{"compound": "BeNaAs", "space_group": "P6₃/mmc, #194", "system": "(112̄4) slab", "method": "r2SCAN+rVV10", "surface energy [J m-2]": 0.88}
{"compound": "Ti₄LiN₅", "space_group": "I4/m, #87", "system": "(001) slab, slab: large", "method": "DFT-r2SCAN", "r2SCAN-calculated fluorine adsorption energy ΔE_F [eV]": -1.284}
{"compound": "Sc4SiS2", "space_group": "Cmcm", "system": "(023) surface", "method": "DFT-r2SCAN", "surface energy [J m-2]": 1.10}
{"compound": "Ti₂Hf₂C₃", "space_group": "C2/m, #12", "method": "DFT-r2SCAN", "modulus of elasticity in shear [GPa]": 151, "Young modulus [GPa]": 359}